formula, symmetry, system, method, remark, principal ⁹⁵Mo hyperfine value (smallest in size) [MHz], principal ⁹⁵Mo hyperfine value (middle in size) [MHz], principal ⁹⁵Mo hyperfine value (largest in size) [MHz], core-polarization part of the isotropic ⁹⁵Mo hyperfine coupling [MHz]
monoclinic HfO2, P21/c, "Mo on Hf's site, charge -2, spin 1, about C1 symmetry, nucleus: Mo with 6 O at 2.06 to 2.36 Å, part of the defect and with the most spin", HSE06 hybrid DFT, "transition-metal guests' couplings missed their lab check; this charge is never the stable one; the orbital term is left out, and may be large", 84.5, 116, 127, 18.2